formula	symmetry	case	theory	remark	result
cotunnite-type manganese(II) fluoride	Pnma, No. 62	neutral V_Mn defect, simulation box of 24 atoms	HSE06	not the ground state	calculated HOMO-LUMO energy gap ΔE_HL 1.754 eV; M_tot per cell 33 μ_B; highest spin magnetic moment among all atomic sites 4.665 μ_B
Rb2NiBr5	I4mm	Cs substituting for Rb, 1 in 8	HSE06	-	calculated HOMO-LUMO energy gap ΔE_HL 1.042 eV; M_tot per cell 4 μ_B; highest spin magnetic moment among all atomic sites 1.150 μ_B
monoclinic CrK₂OF₅	C2/c, No. 15	neutral V_O defect, simulation box of 36 atoms	HSE03	-	calculated HOMO-LUMO energy gap ΔE_HL 2.084 eV; M_tot per cell 6 μ_B; highest spin magnetic moment among all atomic sites 2.491 μ_B
monoclinic Ga₇P₂Sb₅	Cm, No. 8	-	HSE06	-	calculated HOMO-LUMO energy gap ΔE_HL 0.000 eV
trigonal TiZr₂HfSe₈	P3m1, No. 156	In_Zr defect (site 1 of 2), 1 out of 8	SOGGA	-	calculated HOMO-LUMO energy gap ΔE_HL 0.000 eV
rhombohedral HgCdSeTe	R3m, No. 160	-	r²SCAN	-	calculated HOMO-LUMO energy gap ΔE_HL 0.000 eV
monoclinic ordered Cd₀.₅Zn₀.₅O	Cm, No. 8	Cu_Cd defect (site 2 of 2), 12.5% Cu substitution	PBEsol	-	calculated HOMO-LUMO energy gap ΔE_HL 0.000 eV
triclinic CrSr₂N₃	P1̄, No. 2	-	r²SCAN+rVV10	-	calculated HOMO-LUMO energy gap ΔE_HL 0.904 eV
hexagonal Cd₃SSeTe	P6₃mc, No. 186	O_S defect, 1 out of 6	B3PW91	-	calculated HOMO-LUMO energy gap ΔE_HL 0.902 eV
rhombohedral Ni₄CaO₈	R3̄m, No. 166	P_O defect (site 2 of 2), 12.5% P substitution	r²SCAN+rVV10	doubtful: the cells may differ in a second way, such as a distortion that only some of them made, so their differences needn't come from the stated change	calculated HOMO-LUMO energy gap ΔE_HL 0.143 eV
cubic TaTlF₆	Fm3̄m, No. 225	Ta-site vanadium, 1 out of 4	DSH	-	calculated HOMO-LUMO energy gap ΔE_HL 5.855 eV
cubic MnK₂H₆	Fm3̄m, No. 225	Re_Mn defect, 1 out of 4	HSE06	-	calculated HOMO-LUMO energy gap ΔE_HL 1.726 eV; M_tot per cell 10 μ_B; highest spin magnetic moment among all atomic sites 2.677 μ_B
orthorhombic Cu₃AsS₄	-	Pd_As defect, 1 out of 4	optB88-vdW	-	calculated HOMO-LUMO energy gap ΔE_HL 0.000 eV
triclinic W₂CuSrO₈	P1̄, No. 2	Ba_Sr defect, 1 out of 4	HSE06	-	calculated HOMO-LUMO energy gap ΔE_HL 3.118 eV; M_tot per cell 4 μ_B; highest spin magnetic moment among all atomic sites 0.767 μ_B
tetragonal Nb₂LaRb₂O₇Cl	P4/mmm, No. 123	N_O defect (6-fold site), 14.3% N substitution	r²SCAN-L	doubtful: the cell's symmetry or starting geometry may have kept it from a lower structure	calculated HOMO-LUMO energy gap ΔE_HL 0.000 eV
monoclinic TiHfSi₂O₈	Cm, No. 8	neutral V_O defect (site 3 of 8), simulation box of 36 atoms	r²SCAN0	-	calculated HOMO-LUMO energy gap ΔE_HL 2.037 eV; M_tot per cell 2 μ_B
monoclinic NbCu₂KSe₄	Pm, No. 6	Sb_Se defect (next to 1 Cu and 1 Nb), 1 out of 16	vdW-DF-cx	-	calculated HOMO-LUMO energy gap ΔE_HL 0.140 eV
In3GaAs2Sb2	Pmm2	Al substituting for In (site 2 of 2), 1 in 12	HSE06	-	calculated HOMO-LUMO energy gap ΔE_HL 0.167 eV
Bi2CuO4	P4/ncc	Zn substituting for Bi, 1 in 8	HISS	not the ground state	calculated HOMO-LUMO energy gap ΔE_HL 0.128 eV; M_tot per cell 3 μ_B; highest spin magnetic moment among all atomic sites 0.739 μ_B
m-lanthanum vanadate	-	Ir_V defect, 1 out of 4	rVV10	-	calculated HOMO-LUMO energy gap ΔE_HL 1.137 eV
413 MAX phase AlTi₄N₃	-	Fe_Ti defect (6-fold site), 4.17% Fe substitution	HSE03	doubtful: the moment doesn't fit the electron count, so bands are partly filled on this k-mesh	calculated HOMO-LUMO energy gap ΔE_HL 0.000 eV; M_tot per cell 4.222 μ_B; highest spin magnetic moment among all atomic sites 3.572 μ_B
tetragonal Ti₃Sr₄O₁₀	I4/mmm, No. 139	Ga_Ti defect (site 2 of 2), 16.7% Ga substitution	PBEsol0	-	calculated HOMO-LUMO energy gap ΔE_HL 0.000 eV
monoclinic RbSO₂H	C2/m, No. 12	N_O defect (site 2 of 3), 1 out of 16	SCAN0	-	calculated HOMO-LUMO energy gap ΔE_HL 3.433 eV; M_tot per cell 1 μ_B; highest spin magnetic moment among all atomic sites 0.538 μ_B
trigonal Ga₂₁In₃Te₁₀Br₂S₁₂	P3, No. 143	close dopant pair	HSE06+D3(BJ)	-	calculated HOMO-LUMO energy gap ΔE_HL 0.140 eV
trigonal ordered Sn₀.₀₆₂₅Ge₀.₈₇₅Si₀.₀₆₂₅	P3m1, No. 156	-	HSE06	-	calculated HOMO-LUMO energy gap ΔE_HL 0.039 eV
2H-molybdenum ditelluride	P6₃/mmc, No. 194	Cu_Mo defect, 1 out of 8	HSE06	-	calculated HOMO-LUMO energy gap ΔE_HL 0.000 eV
orthorhombic iron vanadate	Imma, No. 74	-	PBEsol	-	calculated HOMO-LUMO energy gap ΔE_HL 0.000 eV
monoclinic NiMg₈B₃₁	Cm, No. 8	-	HSE06	-	calculated HOMO-LUMO energy gap ΔE_HL 0.000 eV
triclinic Sn₅Ge₃Si₄	P1, No. 1	-	TM	-	calculated HOMO-LUMO energy gap ΔE_HL 0.000 eV
rhombohedral Ge₇S₂Se₄Te	R3m, No. 160	As_Te defect, 1 out of 4	r²SCAN	-	calculated HOMO-LUMO energy gap ΔE_HL 0.000 eV
orthorhombic ordered Ge₀.₆₂₅Si₀.₃₇₅	Amm2, No. 38	neutral Siᵢ defect, simulation box of 48 atoms	PBEsol	doubtful: this method may have relaxed the cell to another structure than the given one	calculated HOMO-LUMO energy gap ΔE_HL 0.000 eV
B-tantalum pentoxide	-	Ir_Ta defect, 12.5% Ir substitution	HISS	-	calculated HOMO-LUMO energy gap ΔE_HL 2.395 eV; M_tot per cell 2 μ_B; highest spin magnetic moment among all atomic sites 1.042 μ_B